Within r²SCAN, the (210) surface plane of CdZn3Se4 (P-43m, No. 215) (terminated by a half-occupied layer of Zn, with Se, Zn (out of CdZn) and Se beneath, from the bulk band edges) is found to have an electron affinity of 4.14 eV.